Calculated properties

Compound  System  Functional  Remark  Cartesian interatomic force constant along the bond [eV/Å²]
AlN(10-10), with one NH2 on each top Al and one H on each top N  band of the antisymmetric Hf-N stretch of N bonded to two C and Hf (mixed with the rock of CH3 bonded to N; one mode per cell) at the reacting site after the step N-H* + Hf(NMe2)4 → N-Hf(NMe2)3* + HNMe2, 0.9 nm² cell  r2SCAN+rVV10  noisy force constants; the product may have lower forms  13.5